First-principles data

| Formula | Space group | System | Theory | Remark | Result |
|---|---|---|---|---|---|
| wurtzite AlN | P63mc | Sc on Al's site next to interstitial H, charge +1, atom: N with 1 H at 1.03 Å, 3 Al at 1.96 to 1.99 Å and 1 Sc at 2.13 Å, 1.0 Å from the defect | PBEsol ΔSCF on r²SCAN geometries | such values missed their lab check | E$_B$(N 1s) − E$_B$(N 1s, perfect crystal) 1.99 eV |
| cubic BN (boron nitride) | F-43m | Mg$_{\mathrm{B}}$–V$_{\mathrm{N}}$ pair, charge +2, atom: N with 3 B at 1.50 to 1.52 Å and 1 Mg at 1.90 Å, 1.9 Å from the defect | HSE06 ΔSCF on r²SCAN geometries | such values missed their lab check | E$_B$(N 1s) − E$_B$(N 1s, perfect crystal) -0.49 eV |
| hydroxylated SnO$_2$(110) surface of rutile carrying 4.7 terminal plus 4.7 bridging OH per nm² | - | N atom (in C4H12N2Sn; bonded to 2 C and Sn; accepting an H bond from O) of the adsorbed product of the step O-H* + O-Sn(NMe2)3* → (O)2Sn(NMe2)2* + HNMe2 (earlier: Sn(NMe2)4 binds at O-H and loses NMe2 as HNMe2), adsorption density 0.78 nm⁻² | r²SCAN ΔSCF on r²SCAN+rVV10 geometries | not checked against measurements; the product may have lower forms | shift in N 1s binding energy from that of N bonded to 2 C and Sn in tetrakis(dimethylamido)tin(IV) vapour 0.79 eV; initial-state N 1s binding-energy shift vs. N bound to 2 C and Sn in gas-phase TDMASn 1.92 eV; core-hole screening contribution to the nitrogen 1s shift relative to N bonded to 2 C and Sn in gaseous Sn(NMe2)4 -1.13 eV |
| surface-hydroxylated (0001) α-Al$_2$O$_3$ (areal density of bridging OH = 15.3 nm⁻²) | - | N atom (in C8H17Cu2N2; bonded to 2 C and Cu; one of 2 alike) of the adsorbed product of the step O-H* + [Cu(iPr-amd)]2 → O-Cu2(iPr-amd)* + HiPr-amd (iPr-amd = N,N'-diisopropylacetamidinato), adsorption density 0.73 nm⁻² | r²SCAN ΔSCF on r²SCAN+rVV10 geometries | not checked against measurements; the product may have lower forms | core-level N 1s binding-energy shift (relative to N bonded to 2 C and Cu in gaseous [Cu(iPr-amd)]2) -0.54 eV; initial-state part of the N 1s shift (relative to N bonded to 2 C and Cu in gaseous [Cu(iPr-amd)]2) 0.06 eV; final-state (screening) part of the N 1s shift (relative to N bonded to 2 C and Cu in gaseous [Cu(iPr-amd)]2) -0.60 eV |
| silicon (100) surface in the 2×1 reconstruction with one hydrogen atom bonded to each dimer atom | - | N atom (in C2H6N; bonded to 2 C, and to Si of the surface) of the adsorbed product of the step Si-H* + HfCp(NMe2)3 → Si-NMe2* + HfH(C5H5)(NMe2)2, adsorption density 0.85 nm⁻² | r²SCAN ΔSCF on r²SCAN+rVV10 geometries | not checked against measurements; the product may have lower forms | core-level shift of N 1s, referenced to N bonded to 2 C and Hf in isolated HfCp(NMe2)3, mean of 3 such atoms -0.03 eV; initial-state part of the N 1s shift relative to N bonded to 2 C and Hf in gaseous HfCp(NMe2)3, a mean over 3 such atoms 1.22 eV; final-state (screening) part of the N 1s shift relative to N bonded to 2 C and Hf in gaseous HfCp(NMe2)3, a mean over 3 such atoms -1.25 eV |
| nitrided SiO2 on the polar faces of 4H-SiC | - | N atom (bonded to 3 Si at 1.77 to 1.82 Å; 2.9 Å from the defect's centre; 0.9 Å into the 4H-SiC from the interface at the C face (000-1) of 4H-SiC) at interstitial H (charge -1; 0.2 Å into the amorphous SiO2 from the interface at the C face (000-1) of 4H-SiC) in a stack | r²SCAN ΔSCF on HSE06 geometries | atoms' shifts narrowly missed their lab check; one small model of the interface; atoms move off their sites | N 1s core-level shift (CLS) referenced to the same atom in the defect-free cell -0.44 eV |
| orthorhombic Hf0.5Zr0.5O2 between TiN(111) electrodes with 5.6 more O per nm² | - | N atom (bonded to 6 Ti at 2.13 to 2.17 Å; 3.0 Å from the defect's centre; 3.5 Å into the electrode from the electrode's outer plane that the polarization points away from) at an N vacancy (3.5 Å into the electrode from the electrode's outer plane that the polarization points towards) in a stack | PBEsol ΔSCF on r²SCAN geometries | atoms' shifts narrowly missed their lab check; one small model of the interface; the oxide has a head-to-head domain wall | N 1s core-level shift (CLS) referenced to the same atom in the defect-free cell 0.08 eV; N 1s chemical shift due to initial-state effects, relative to the same atom in the defect-free system 0.06 eV; screening part of the defect-induced N 1s core-level shift (same atom, with vs. without the defect) 0.02 eV |
| clean wz-ZnO(10-10) surface | - | N atom (in FN; bonded to F, and to O of the surface) of reacted NF3 (split into FN (on O) and 2 × F (on Zn)), adsorption density 0.75 nm⁻² | HSE06 ΔSCF on r²SCAN+rVV10 geometries | not checked against measurements; other products may be lower; less sure, as electrons probably drifted into a level that the hole pulls down; functionals disagree widely | N 1s chemical shift referenced to the nitrogen atom bonded to 3 F in the free NF$_3$ molecule -5.53 eV |
| low-cristobalite SiO$_2$ (101) facet terminated by single silanols at 4.9/nm² | - | N atom (in a molecule with no bond to the surface; bonded to 2 C and Ta; one of 5 alike) of intact adsorbed Ta(NMe2)5, adsorption density 0.61 nm⁻² | HSE06 ΔSCF on r²SCAN+rVV10 geometries | not checked against measurements; at best metastable, as a reacted form is lower | ΔBE(N 1s) referenced to N with 2 C neighbors and one Ta neighbor in gaseous Ta(NMe2)5, 5-atom average -0.02 eV |
| Si$_3$N$_4$/Al$_{0.25}$Ga$_{0.75}$N (polar faces) | - | N atom (bonded to 2 Si at 1.70 to 1.73 Å and 1 Ga at 1.86 Å; 2.9 Å from the defect's centre; 1.1 Å into the amorphous Si3N4 from the interface at the metal face (0001) of Al0.25Ga0.75N) at an N dangling bond (backed by two Si and one Al) with Se in place of the N (charge 0; 1.4 Å into the amorphous Si3N4 from the interface at the metal face (0001) of Al0.25Ga0.75N) in a stack | HSE06 ΔSCF | atoms' shifts narrowly missed their lab check; one small model of the interface; includes this model's interface dipole | N 1s XPS chemical shift relative to the average binding energy inside defect-free Al$_{0.25}$Ga$_{0.75}$N -0.63 eV |
| beta-gallium oxide | C2/m | Hf$_{\mathrm{Ga}}$–N$_{\mathrm{O}}$ pair, charge 0, on the O site with 4 Ga at 1.87 to 2.07 Å and the Ga site with 6 O at 1.94 to 2.07 Å, atom: N with 3 Ga at 1.86 to 2.00 Å and 1 Hf at 2.10 Å, part of the defect | PBEsol ΔSCF on r²SCAN geometries | such values missed their lab check | ΔE$_B$(N 1s) relative to N_O (q = -1) 0.36 eV |
| Si$_4$O$_5$N$_2$-on-silicon system with (001) substrate orientation | - | added N atom (bonded to 3 Si at 1.83 to 1.87 Å; 0.8 Å into the Si from the interface) at a Si dangling bond (backed by three Si, a centre of the Pb family) with N in place of the Si (charge 0; 0.8 Å into the Si from the interface) in a stack | PBEsol ΔSCF on HSE06 geometries | atoms' shifts narrowly missed their lab check; one small model of the interface; includes this model's interface dipole | N 1s CLS vs. mean BE inside defect-free a-Si$_4$O$_5$N$_2$ -0.33 eV; initial-state (IS) core-level shift ΔE$_{IS}$ of N 1s, with the mean binding energy inside the defect-free amorphous Si$_4$O$_5$N$_2$ taken as zero 1.13 eV; final-state relaxation component of the nitrogen 1s photoemission shift from the average line inside the amorphous Si$_4$O$_5$N$_2$ before the defect is introduced -1.46 eV |
| amorphous Ta2O5 with 4.7 OH per nm² | - | N atom (in C12H29N3Ta; bonded to C and Ta) of the adsorbed product of the step O-H* + Ta(NtBu)(NEt2)3 → O-Ta(NtBu)(NEt2)2* + HNEt2, coverage 0.79 per nm² | r²SCAN ΔSCF on r²SCAN+rVV10 geometries | not checked against measurements; one small patch, and a learned potential made the glass; the surface is metastable, as it has a lower form; the product may have lower forms | core-level N 1s binding-energy shift (relative to N bonded to C and Ta in gaseous Ta(NtBu)(NEt2)3) -1.13 eV; initial-state part of the N 1s shift (relative to N bonded to C and Ta in gaseous Ta(NtBu)(NEt2)3) -0.29 eV; final-state (screening) part of the N 1s shift (relative to N bonded to C and Ta in gaseous Ta(NtBu)(NEt2)3) -0.84 eV |
| SiO$_2$/Si$_3$N$_4$ interface | - | N atom (bonded to 3 Si at 1.66 to 1.80 Å; 2.6 Å from the defect's centre; 4.0 Å into the amorphous Si3N4 from the interface) at interstitial O (charge -2; 3.2 Å into the amorphous Si3N4 from the interface) in a stack | PBEsol ΔSCF on HSE06 geometries | atoms' shifts narrowly missed their lab check; one small model of the interface; not converged with the cell's size | N 1s core-level shift (CLS) referenced to the same atom in the defect-free cell -1.13 eV; N 1s chemical shift due to initial-state effects, relative to the same atom in the defect-free system -1.10 eV; screening part of the defect-induced N 1s core-level shift (same atom, with vs. without the defect) -0.03 eV |
| (-111) face of monoclinic-phase HfO$_2$ hydroxylated to 2.3 terminal and 2.3 bridging OH nm⁻² with 2.3 coadsorbed H$_2$O nm⁻² | - | N atom (bonded to 2 C and Hf, and to Hf of the surface) of intact adsorbed Hf(NMe2)4, adsorption density 0.76 nm⁻² | r²SCAN ΔSCF on r²SCAN+rVV10 geometries | not checked against measurements; at best metastable, as a reacted form is lower; a bond of the surface opens | N 1s CLS vs. the N site with one Hf and 2 C as bonded neighbours in gas-phase TDMAHf -0.02 eV; N 1s BE shift due to initial-state effects, relative to N with bonds to 2 C and Hf in Hf(NMe2)4 vapor 1.09 eV; screening contribution ΔE$_{scr}$ to the N 1s XPS shift from N with 2 C and one Hf as nearest neighbours in Hf(NMe2)4 vapour -1.11 eV |
| hydroxylated (-111) surface of monoclinic ZrO$_2$ with 4.5 bridging OH groups per nm² | - | N atom (bonded to 2 C and Zr) of intact adsorbed ZrCp(NMe2)3, adsorption density 0.75 nm⁻² | HSE06 ΔSCF on r²SCAN+rVV10 geometries | not checked against measurements; partly dissociated, with a bond stretched by over 18%; a bond of the surface opens | ΔE$_B$(N 1s) referenced to the mean of 3 N atoms bonded to 2 C and Zr in gas-phase CpZr(NMe2)3 -0.87 eV |
| SiO$_2$-on-GaN heterostructure with (1-100) substrate orientation | - | N atom (bonded to 1 Si at 1.78 Å and 3 Ga at 1.89 to 1.99 Å; 1.9 Å from the defect's centre; 0.9 Å into the GaN from the interface) at a Ga dangling bond (backed by three N) (charge +1; 1.0 Å into the GaN from the interface) in a stack | PBEsol ΔSCF on HSE06 geometries | atoms' shifts narrowly missed their lab check; one small model of the interface | N 1s core-level shift (CLS) referenced to the same atom in the defect-free cell 1.02 eV; N 1s chemical shift due to initial-state effects, relative to the same atom in the defect-free system 1.13 eV; screening part of the defect-induced N 1s core-level shift (same atom, with vs. without the defect) -0.11 eV |
| bare cubic TaN(100), distorted | - | N atom (bonded to 2 C and Zr, and to Ta of the surface; N-C 1.47 to 1.48 Å, N-Zr 2.33 Å, N-surface Ta 2.33 Å; one of 2 alike) of intact adsorbed Zr(NEtMe)4, coverage 0.65 per nm² | PBEsol ΔSCF on r²SCAN+rVV10 geometries | not checked against measurements; the thin slab distorts; the surface is metastable, as it has a lower form; the slab is probably too thin, so it may be 0.4 eV off; the hole is probably overscreened in this small cell | core-level N 1s binding-energy shift (relative to N bonded to 2 C and Zr in gaseous Zr(NEtMe)4, after adding the adsorbate-free surface's work function) -0.22 eV |
| bare β-Si3N4(0001) | - | N atom (bonded to 2 C and Ta, and to Si of the surface; N-C 1.49 to 1.50 Å, N-Ta 2.25 Å, N-surface Si 1.87 Å) of intact adsorbed Ta(NMe2)5, coverage 0.67 per nm² | r²SCAN ΔSCF on r²SCAN+rVV10 geometries | not checked against measurements; the surface is metastable, as it has a lower form; at best metastable, as a reacted form is lower | ΔBE(N 1s) referenced to N with 2 C neighbors and one Ta neighbor in gaseous Ta(NMe2)5, 5-atom average 2.49 eV; initial-state N 1s binding energy shift vs. N bonded to 2 C and Ta in gas-phase Ta(NMe2)5, mean of 5 such atoms 3.45 eV; final-state component of the N 1s XPS shift relative to N with 2 C and Ta neighbors in gaseous pentakis(dimethylamido)tantalum, a mean over 5 such atoms -0.96 eV |
| clean Ru(0001) surface | - | N atom (bonded to 2 H and C, and to Ru of the surface) of intact adsorbed (3-aminopropyl)triethoxysilane, adsorption density 0.63 nm⁻² | r²SCAN ΔSCF on r²SCAN+rVV10 geometries | not checked against measurements | core-level N 1s binding-energy shift (relative to N bonded to 2 H and C in gaseous APTES, after adding the adsorbate-free surface's work function) 0.24 eV; initial-state part of the N 1s shift (relative to N bonded to 2 H and C in gaseous APTES, after adding the adsorbate-free surface's work function) 3.28 eV; final-state (screening) part of the N 1s shift (relative to N bonded to 2 H and C in gaseous APTES, after adding the adsorbate-free surface's work function) -3.04 eV |
| cubic Y2O3 | Ia-3 | Al on Y's site next to N on O's site, charge -1, on the Y site with 6 O at 2.25 to 2.33 Å, atom: N with 1 Al at 1.91 Å and 3 Y at 2.32 to 2.38 Å, part of the defect | HSE06 ΔSCF on r²SCAN geometries | such values missed their lab check | ΔE$_B$(N 1s) relative to N_O (q = -1) 0.36 eV |
| wurtzite gallium nitride | - | Li$_{\mathrm{Ga}}$–V$_{\mathrm{N}}$ pair, charge -1, atom: N with 3 Ga at 1.88 to 1.90 Å and 1 Li at 1.95 Å, 2.0 Å from the defect | r²SCAN ΔSCF | such values missed their lab check | E$_B$(N 1s) − E$_B$(N 1s, perfect crystal) -1.34 eV; N 1s initial-state CLS vs. defect-free bulk -1.42 eV; final-state relaxation contribution to the N 1s BE shift from the perfect-lattice value 0.08 eV |
| clean Al(111) surface | - | N atom (bonded to 3 Al of the surface) of reacted NO (split into N (on Al) and O (on Al)), adsorption density 0.91 nm⁻² | RPBE ΔSCF on r²SCAN+rVV10 geometries | not checked against measurements; other products may be lower | XPS chemical shift of N 1s vs. N bonded to 3 H in NH$_3$(g) (adsorbate-free surface work function added) -5.95 eV |
| TiN(001)/HfO$_2$(010)/TiN(001) heterostructure with HfO$_2$ in the monoclinic phase | - | N atom (bonded to 5 Ti at 2.01 to 2.11 Å; 2.2 Å from the defect's centre; 2.0 Å into the electrode from the electrode's outer plane) at a Ti vacancy (4.2 Å into the electrode from the electrode's outer plane) in a stack | r²SCAN ΔSCF | atoms' shifts narrowly missed their lab check; one small model of the interface; the stack has a lower, rebuilt form | N 1s core-level shift (CLS) referenced to the same atom in the defect-free cell -0.60 eV |